Task: estimate the DFT (PBEsol) result for ordered Ga0.2In0.8As0.2P0.2Sb0.6 (Pm, no. 6).
Answer: mixing enthalpy with respect to R3m GaIn4As2Sb3 and R3m GaIn4P2Sb3 -0.281 meV/atom

Q: What does DFT (PBEsol) give for ordered Ga0.2In0.8As0.3P0.1Sb0.6 (Pm, no. 6)?
A: The mixing enthalpy with respect to R3m GaIn4As2Sb3 and R3m GaIn4P2Sb3 is 0.239 meV/atom.